Calculated properties

Zn2SiS4 in I-42m was studied in B3LYP, where its magnetic moment equals 0.0 μB/atom.
CuSrLi in C2/m, #12 was studied in DFT-r2SCAN, where its magnetic moment equals 0.0 μB/atom.
Within r²SCAN+rVV10, orthorhombic InAgS₂ is found to have a magnetic moment of 0.0 μB/atom.
Ti₂HfO₆ in C2/m, #12 was studied in DFT-r2SCAN, where its magnetic moment equals 0.0 μB/atom.
alpha-V₂Zn₂O₇ in C2/c, #15 was studied in DFT-HSE06, where its magnetic moment equals 0.0 μB/atom.
ZnHf₄N₂ in Cmcm, #63 was studied in r²SCAN+rVV10, where its magnetic moment equals 0.0 μB/atom.
Ag2BeGeO4 in I-4 was studied in DFT-HSE06, where its magnetic moment equals 0.0 μB/atom.
Mn₇C₃ in Pnma, #62 was studied in DFT-r2SCAN, where its magnetic moment equals 0.0 μB/atom.
Within r²SCAN+rVV10, Sc7Ge2Te2 in Imm2 is found to have a magnetic moment of 0.0 μB/atom.
Nb₃Te₂ in I4/mmm, #139 was studied in DFT-r2SCAN, where its magnetic moment equals 0.0 μB/atom.
Within DFT-r2SCAN, Hf3ZrN3 in I-43m (remark: the magnetic order is undecided) is found to have a magnetic moment of 0.1 μB/atom.
Mg3CdTe4 in P-43m was studied in HSEsol, where its magnetic moment equals 0.0 μB/atom.
Ho₄BS₃ in R3̄m, #166 was studied in DFT-r2SCAN (remark: 4f moments left out; the magnetic order is undecided), where its magnetic moment equals 0.1 μB/atom.
Within DFT-HSE06, K3GaO3 in C2/m is found to have a magnetic moment of 0.0 μB/atom.
Within DFT-HSE06, ilmenite BiNaO₃ in R3̄, #148 is found to have a magnetic moment of 0.0 μB/atom.
Al₂SrO₄ in P2₁/c, #14 was studied in DFT-HSE06, where its magnetic moment equals 0.0 μB/atom.
In₂Sr₂S₅ in P3̄m1, #164 was studied in rev-vdW-DF2, where its magnetic moment equals 0.0 μB/atom.
Dy₂SrO₄ in Fd3̄m, #227 was studied in DFT-r2SCAN (remark: 4f moments left out), where its magnetic moment equals 0.0 μB/atom.
K₂CuC₂O₆ in Fdd2, #43 was studied in r²SCAN+U, where its magnetic moment equals 0.1 μB/atom.
Within DFT-HSE06, SnSr₂S₄ in Ama2, #40 is found to have a magnetic moment of 0.0 μB/atom.
Nb₃SBr₆Cl in P3m1, #156 was studied in r²SCAN+rVV10, where its magnetic moment equals 0.0 μB/atom.
Within DFT-r2SCAN, Zr₅C₄O in R3̄m, #166 is found to have a magnetic moment of 0.0 μB/atom.
Within r²SCAN+U, PdNiTeO₆ in P4₂nm, #102 is found to have a magnetic moment of 0.0 μB/atom.
K₂Si₂S₅ in C2/c, #15 was studied in r²SCAN+rVV10, where its magnetic moment equals 0.0 μB/atom.
Within DFT-r2SCAN, ZnLaGe₂ in P2₁/m, #11 is found to have a magnetic moment of 0.0 μB/atom.
Within DFT-r2SCAN, GdFe2Si2 in I4/mmm is found to have a magnetic moment of 2.4 μB/atom.
gamma-AlTi was studied in DFT-r2SCAN (remark: the magnetic order is undecided), where its magnetic moment equals 0.0 μB/atom.
Ga₂S₃ in R3̄c, #167 was studied in DFT-r2SCAN, where its magnetic moment equals 0.0 μB/atom.
SnCa₃Se₄ in R3̄m, #166 was studied in DFT-r2SCAN, where its magnetic moment equals 0.0 μB/atom.
Within DFT-r2SCAN, Ta₃AgO₈ in P2₁/c, #14 is found to have a magnetic moment of 0.0 μB/atom.
Within r²SCAN+rVV10, Cs2Hg3I8 in Cm is found to have a magnetic moment of 0.0 μB/atom.
Within DFT-r2SCAN, CaMg₃C₄O₁₂ in R3̄, #148 is found to have a magnetic moment of 0.0 μB/atom.